DFT results

According to r2SCAN+rVV10, N_S substitutional impurity in free-standing monolayer SnS with a puckered honeycomb lattice (remark: not checked against measurements) has a formation energy when neutral (from N2 gas and α-S) of 2.55 eV. At the HSE06 on r2SCAN geometries level, an In atom (neighbours O at 2.05, 2.10, 2.12, 2.18 and 2.27 Å; nearest metal Ga at 3.00 Å; 4.24 Å from the defect) at an O vacancy (charge +1; the missing O was bonded to 3 Ga; nearest metals Ga at 1.8 Å, Ga at 2.2 Å, Ga at 2.4 Å, Ga at 3.4 Å and Ga at 3.5 Å) in amorphous In-Ga oxide (In:Ga = 1:5) (remark: not checked against measurements; a learned potential made the glass; this method's Ga and In couplings were 30 to 70% too small in two measured radicals; the isotropic part lacks core polarization; this form is never the stable one in HSE06) shows an isotropic ¹¹⁵In hyperfine coupling of -13.1 MHz, a principal ¹¹⁵In hyperfine value (smallest in size) of -12.8 MHz, a principal ¹¹⁵In hyperfine value (middle in size) of -13.1 MHz and a principal ¹¹⁵In hyperfine value (largest in size) of -13.4 MHz. According to r2SCAN molecular dynamics, the recoil ejection of Cu from the surface of pristine copper (110) surface (kick along the outward normal to the Cu atom, which has 11 Cu-Cu bonds to the surface and lies 1.14 Å below the highest atom, 0.72 nm² cell at 0 K, one trajectory after a recoil of 5.978 eV) has a gain in potential energy (at 13.75 fs) of 0.57 eV, a gain in potential energy (at 25.12 fs) of 1.07 eV, a gain in potential energy (at 39.34 fs) of 1.12 eV, a gain in potential energy (at 51.33 fs) of 1.28 eV, a gain in potential energy (at 66.21 fs) of 1.96 eV and a gain in potential energy (at 82.55 fs) of 2.81 eV. At the r2SCAN on r2SCAN+rVV10 geometries level, a surface O atom (bonded to 2 H and 2 Al; donating an H bond to Br, donating 2 H bonds to O; level with the adsorbate-free surface's top heavy atom) beside reacted HBr (split into Br (with no bond to the surface) and H (on O)) on (0001)-oriented α-Al2O3 with its surface hydroxylated to 15.3 bridging OH per nm² (adsorbate coverage of 0.73 per nm²) (remark: other products may be lower) shows a Bader charge of O (ground state) of -1.48 e and a Bader charge of O (with the core hole, counting its charge) of -0.94 e. At the r2SCAN ΔSCF level, a nearest-neighbor Sb_Si–Zn_Si pair in Si (charge -1, atom: Zn with 3 Si at 2.32 Å and 1 Sb at 2.57 Å, part of the defect) (remark: such values missed their lab check, which had only other elements; one k-point can split like atoms by about 0.3 eV) shows a core-level Zn 2p binding-energy shift (relative to Zn on Si's site at charge -2) of 0.55 eV, an initial-state part of the Zn 2p shift (relative to Zn on Si's site at charge -2) of 0.42 eV and a final-state (screening) part of the Zn 2p shift (relative to Zn on Si's site at charge -2) of 0.13 eV. At the r2SCAN+rVV10 level, a slab model of the monoclinic HfO2 (-111) surface (P21/c, free-standing, 6 cation layers) (bare, doped with 1 Al for Hf and 1 interstitial H per 44 Å² cell, dopants in the second cation layer) (remark: this method missed its lab check) shows a segregation energy from the film's middle (negative if favorable) of -0.264 eV per Al. At the optB88-vdW//rev-vdW-DF2 level, the reaction cyclo[CCHCHCHCHCH]* + O* → cyclo[CCCHCHCHCH]* + OH* on Rh(111) (remark: not checked against measurements) shows a reaction energy (each species adsorbed separately) of 0.54 eV. According to ωB97M-V/SMD//B3LYP-D4, the Si-Si cleavage step of SiGe etching by aqueous HF (modeled with the SiH2(OH)-Si(GeH3)3 cluster) (explicit solvation by 3 further H2O, 1 mol dm⁻³ etchant, by an associative mechanism) (remark: this method missed its lab check) has an electronic energy of the product complex relative to the separated reactants of -141.9 kJ/mol. At the PBEsol on r2SCAN+rVV10 geometries level, a shorted MIM structure with cobalt-terminated CoAl(001) plates and a (001)-oriented P4mm PbTiO3 insulator (17 cation layers, TiO2-terminated, CsCl-type CoAl strained to match the film, abrupt interfaces, single domain) (remark: not checked against measurements; carriers spilled into the film in r2SCAN+rVV10, so barriers and fields reflect a pinned band edge, not the interface) shows an out-of-plane electric field in the film (negative if it opposes the polarization) of -3.1 MV/cm. At the harmonic transition-state theory on optB88-vdW//rev-vdW-DF2 level, the cleavage of one Al–Cl bond of Al(acac)Cl2* to yield Al(acac)Cl* and Cl* on the Al/Rh-terminated (110) surface of RhAl (acac: acetylacetonate) (remark: the same calculation in rev-vdW-DF2 missed its lab check on barriers) shows a log10 of the forward rate constant in s⁻¹ (200 °C) of 8.1, a log10 of the forward rate constant in s⁻¹ (300 °C) of 8.9, a log10 of the forward rate constant in s⁻¹ (400 °C) of 9.5, a log10 of the backward rate constant in s⁻¹ (300 °C, per site at unit coverages) of 6.7 and a log10 of the reaction probability per collision from the gas (300 °C) of 0.0. At the vdW-DF2 level, SiH2 on O-precovered Ru(0001) (quarter monolayer, hcp hollows, 2×2 periodicity) (adsorbed as the whole molecule, 0.99 per square nanometre) (remark: a bond of the surface opens) shows a shortest bond from adsorbate Si to surface O of 1.64 Å. According to scalar-relativistic ωB97M-V, an isolated pair of neutral Be and Y atoms (lowest electronic state found, head-on collision, by centre-of-mass energy) (remark: not checked against measurements) has a distance of closest approach (at 1 eV) of 2.045 Å, a distance of closest approach (at 3 eV) of 1.760 Å, a distance of closest approach (at 10 eV) of 1.346 Å, a distance of closest approach (at 30 eV) of 1.062 Å, a distance of closest approach (at 100 eV) of 0.781 Å and a distance of closest approach (at 300 eV) of 0.543 Å. According to DFT-PBEsol, perovskite-phase BaTiO3 ((111)-oriented film under -2% biaxial strain, space group R3m, pseudocubic axes with a ≤ b ≤ c, single domain, 0 K, constant strain) (remark: the same calculation in r2SCAN+rVV10 missed its lab check; the cell is polar, so this may be a frozen ferroelectric's response; r2SCAN+rVV10 missed a lab check of how strain shifts anatase's soft mode) has a polarization induced by 1 MV/cm (normal to the film, in the softer sense) of 5.86 μC/cm² and an energy density stored at 1 MV/cm (normal to the film, in the softer sense) of 3.17 J/cm³. According to CCSD(T)//ωB97X-D3(BJ), gas-phase silyl group transfer between IrH(CO)4 and Si2H6 producing Ir(SiH3)(CO)4 and SiH4 (remark: not checked against measurements) has a reaction enthalpy at 298 K of -40.0 kJ/mol. According to ωB97M-V//ωB97X-D3(BJ), the gas-phase dissociative ionization e⁻ + SiF3Cl → SiF3⁺ + Cl + 2 e⁻ (remark: not checked against measurements) has a thermochemical threshold energy at 0 K of 14.11 eV. According to LAK on r2SCAN geometries, In2O3 (Ia-3) with Ta on 6.25% of the In sites (1.9×10²¹ cm⁻³) (periodic array of neutral dopants, site beside 6 O, at the undoped r2SCAN lattice, site symmetry 2, no spin-orbit coupling) (remark: not checked against measurements) has a calculated band gap of the undoped host of 1.915 eV. According to DFT-HSE06, monoclinic Hf0.5Zr0.5O2, space group P21/c, with Lu on 12.5% and Nb on 12.5% of cation sites (cell and ions relaxed to zero stress, single Hf12Zr12Lu4Nb4O64 SQS cell) (remark: not checked against measurements) has a calculated band gap (counting any defect levels) of 4.5 eV. At the r2SCAN with half a core hole level, an O atom (of a hydroxyl; neighbours Ga at 1.87 Å (which has 4 O), Ga at 1.95 Å (5 O); H at 1.002 Å; 1.0 Å from the defect) at interstitial H (charge +1; as a hydroxyl; nearest metals Ga at 2.4 Å, Ga at 2.4 Å, Ga at 2.7 Å, Ga at 2.7 Å and Ga at 2.7 Å) in amorphous Ga2O3 (remark: such values missed their lab check; a learned potential made the glass) shows a shift of the onset of the O K-edge absorption (relative to the same atom without the defect) of 1.88 eV and a shift of the centroid of the O K-edge absorption (relative to the same atom without the defect) of 1.38 eV. According to transition-state theory on optB88-vdW//r2SCAN+rVV10, the reaction O-H* + Ru(EtCp)(dmpd) → O-Ru(EtCp)* + Hdmpd (Ru(EtCp)(dmpd) = (2,4-dimethylpentadienyl)(ethylcyclopentadienyl)ruthenium) at a full inhibitor layer of acetic acid (bound by AcOH + OH* → C2H3O2* + H2O; 3.4 per nm²) on amorphous SiO2 with 4.1 OH per 100 Å² of surface (surface cell area 1.45 nm², p = 10 Pa) (remark: not checked against measurements; one patch of a glass that a learned potential made; the slab has a lower form; with estimated vibrations) has a log10 of the rate constant of desorption of the gaseous product in s⁻¹ (250 °C) of 13.0. At the rev-vdW-DF2 level, skutterudite-type NiP3 shows a shortest Ni-P distance of 2.282 Å and a shortest P-P distance of 2.243 Å. According to RPBE ΔSCF on r2SCAN+rVV10 geometries, an N atom (in C2H6N; bonded to 2 C, and to 2 Mo of the surface) of reacted Hf(NMe2)4 (split into C6H18HfN3 (on Mo and O) and C2H6N (on Mo)) on 0.5 ML O(3-fold hollow)/Mo(110)-(2×1) (adsorbate coverage of 0.89 per nm²) (remark: not checked against measurements; other products may be lower) has a core-level N 1s binding-energy shift (relative to N bonded to 2 C and Hf in gaseous Hf(NMe2)4, after adding the adsorbate-free surface's work function) of 0.30 eV. According to r2SCAN-D4//ωB97X-D3(BJ), electron-impact cracking of C2Cl4 gas to CCl2CCl⁺ + Cl + 2e⁻ (parent molecule: tetrachloroethylene) has a thermochemical threshold energy at 0 K of 12.43 eV. According to DFT-r2SCAN, the (301)[010] STGB in C11b WSi2 has a radius of the largest interstitial hole, to the nearest nucleus of 2.10 Å. At the PBE0-D3(BJ)//ωB97X-D3(BJ) level, the gas-phase dissociative ionization e⁻ + CrO2I2 → CrO2I⁺ + I + 2 e⁻ (remark: not checked against measurements; the double hybrid and the other functionals disagree; includes a large, rough spin-orbit shift; a ground state's spin is unsure) shows a thermochemical threshold energy at 0 K of 11.69 eV. At the DFT (LDA) level, ZrO2:Ca (3.12 cat%) in the monoclinic P21/c phase with compensating V_O on 1.56% of sites (Zr31CaO63 SQS supercell, one configuration, matched to the polar phase's (111) plane at +2% biaxial strain, own lowest-energy orientation) (remark: not checked against measurements) shows a mean static permittivity (at fixed strain) of 20.5, a static permittivity normal to the film (at fixed strain, with its long axis at about 55° to the film's normal, its twofold axis at about 55° to the film's normal and the normal within its obtuse angle) of 21.2, a mean optical permittivity of 5.39, a lowest principal static permittivity (at fixed strain) of 17.6, a middle principal static permittivity (at fixed strain) of 21.4 and a highest principal static permittivity (at fixed strain) of 22.4. According to r2SCAN-D4//ωB97X-D3(BJ), the gas-phase reaction MoOF4 + Si(NH2)(OSiH3)3 → MoO(NHSi(OSiH3)3)F3 + HF (second reactant: a molecular model of an amino group on oxide; surface modeled: silicon oxynitride) (remark: not checked against measurements; the saddle lies below the separated products) has an activation enthalpy at 298 K (from separated reactants, singlet path) of 18.2 kJ/mol. According to DFT-HSE06, O-vacancy defect in a-In-Ga-Zn-O of metal composition In:Ga:Zn = 5:1:6 (atomic) (structure 6, 162 atoms per cell) (remark: a learned potential made the glass; not checked against measurements; the RPA puts such levels lower in energy) has a transition level below conduction band (+2/0, between each charge's most stable site) of -0.23 eV. At the r2SCAN ΔSCF on r2SCAN+rVV10 geometries level, an Al atom (bonded to 3 Cl, and to 2 N and Al of the surface) of intact adsorbed AlCl3 on bare AlN(10-10) (coverage 1.08 per nm²) (remark: its lab check passed, but had no case like this; at best metastable, as a reacted form is lower) shows a core-level Al 2p3/2 binding-energy shift (relative to the substrate's own line) of 2.73 eV, an initial-state part of the Al 2p3/2 shift (relative to the substrate's own line) of 2.68 eV and a final-state (screening) part of the Al 2p3/2 shift (relative to the substrate's own line) of 0.05 eV. At the rev-vdW-DF2 level, a single Ru adatom on bare InAs(110) (remark: the same calculation in r2SCAN+rVV10 missed its lab check on metal adatoms; the adatom is metastable, as it's lower once it enters or rearranges the surface; functionals disagree on its spin) shows an adsorption energy from the free atom (negative if bound) of -3.478 eV. According to HSE06 on r2SCAN geometries, a Zn atom (bonded to 4 O; 3.45 Å from the defect) at an O vacancy (charge 0; the missing O was bonded to 3 In and 1 Zn; nearest metals Zn at 1.9 Å, In at 2.1 Å, In at 2.2 Å, In at 2.7 Å and Zn at 3.3 Å) in a-In-Zn-O (cation ratio In:Zn = 1:1) (remark: such values missed their lab check; a learned potential made the glass; the structure isn't a minimum in HSE06; it may ionize in a larger cell) has a quadrupole coupling C_Q of ⁶⁷Zn of 11.8 MHz. According to binary-encounter-Bethe (BEB) theory on Hartree-Fock orbitals with an ωB97M-V threshold, gaseous SbF2Br (name: bromodifluoroantimony) (remark: not checked against measurements) has a total electron-impact ionization cross section at 100 eV of 8.69 Å², a total electron-impact ionization cross section at 200 eV of 7.11 Å², a total electron-impact ionization cross section at 500 eV of 4.30 Å² and a total electron-impact ionization cross section at 1000 eV of 2.65 Å². At the DFT-PBEsol level, the Si_Ga defect in GaN (q = +1) shows a distance from Si to N (the 4 nearest N) of 1.79 Å and a stretching force constant between Si and N (the 4 nearest N) of 10.9 eV/Å².